Computed values

According to PBEsol (partly with r2SCAN force constants) + T-matrix and Boltzmann transport, Ni on C's site in 4H-SiC [P63mc] (4H polytype, quasi-cubic (k) C site, charge +2, Ni relaxed off the site, like an interstitial beside a vacancy, no free-carrier scattering, 1e20 defects/cm³, 300 K, relaxation-time approximation) (remark: the same calculation in r2SCAN missed its lab check on dopants that give free carriers; the defect's scattering is probably a little low; from a small supercell, whose images affect the defect strongly) has a frequency at which the cumulative κ_L reaches 50% of its total of 2.2 THz and a phonon mean free path at 50% cumulative thermal conductivity of 1100 nm.
At the PBEsol (partly with r2SCAN force constants) + T-matrix and Boltzmann transport level, a substitutional Se atom in diamond cubic elemental silicon (charge +1, 1 unpaired electron, no free-carrier scattering, 1e20 defects/cm³, 300 K, relaxation-time approximation) (remark: the same calculation in r2SCAN missed its lab check on dopants that give free carriers; leaves out scattering by the defect's spin or reorientation; from a small supercell, whose images affect the defect strongly) shows a frequency at which the cumulative κ_L reaches 50% of its total of 1.4 THz and a phonon mean free path at 50% cumulative thermal conductivity of 1600 nm.